According to PBEsol, Pca2₁ HfO2 with 6.25% Ce on the cation sites ((111) thin film, in-plane biaxial strain +3%, one Hf30Ce2O64 quasirandom supercell, homogeneous ferroelectric switching along the Pbcm path in which O²⁻ penetrates the cation planes) (remark: not checked against measurements) has a ferroelectric switching barrier of 181.6 meV per formula unit, an energy difference between the reversed and initial states at fixed dopant positions of -9.2 meV per formula unit and a spontaneous polarization Ps (half the switched charge along c) of 76.0 μC/cm².
According to r2SCAN, Hf-doped wurtzite Al0.75Sc0.25N with Hf on 18.8% of cation sites and charge-compensating vacancies on 6.25% of cation sites (stress-free, Al24Sc12Hf9N48 SQS supercell, one configuration) (remark: not checked against measurements) has a cell length a of 3.426 Å and a lattice constant c of 4.646 Å.